Calculated properties

Crystal & Symmetry & System & Theory & Computed gap between the highest occupied and lowest unoccupied levels [eV] & net spin magnetisation per cell [μ_B] & Largest atomic spin magnetic moment [μ_B] \\
\hline
InClBr2 & P1 & Te substituting for Cl (site 2 of 2), 1 in 8 & HSE06+D3(BJ) & 1.690 & 1 & 0.610 \\
NaCl-type CdS & - & vanadium at the Cd position, 12.5% V substitution & DFT-HSE06 & 0.812 & 3 & 2.698 \\